First-principles data

corundum (Al2O3), Al-site Si paired with Al-site Y, charge 0, spin 1/2, about C3 symmetry, nucleus: O with 4 Al at 1.86 to 2.00 Å, 4.91 Å from the atom with the most spin, mean of 3 alike; DFT-HSE06 (remark: this charge is never the stable one); oxygen-17 hyperfine interaction tensor eigenvalue closest to zero: -2.50 MHz; ¹⁷O principal hyperfine coupling constant (middle by magnitude): -2.55 MHz; largest-magnitude principal value of the ¹⁷O hyperfine tensor: -4.16 MHz; core-polarization contribution to the ¹⁷O isotropic hyperfine coupling constant: 0.30 MHz